Simulation summary

LAK on r2SCAN geometries gives an O atom (bonded to 2 In and 1 Zn; 3.86 Å from the defect) at interstitial H (charge -1; as a hydroxyl; nearest metals Zn at 2.5 Å, Zn at 2.6 Å, In at 2.6 Å, In at 2.8 Å and Ga at 2.9 Å) in amorphous InGaZnO4 (remark: such values missed their lab check; a learned potential made the glass; metals trap two of the electrons, and in HSE06 such forms are almost never as stable as charge +1; includes a lasting rearrangement of the glass; the sign means little, as η is near 1) an oxygen-17 quadrupolar coupling C_Q of 4.39 MHz.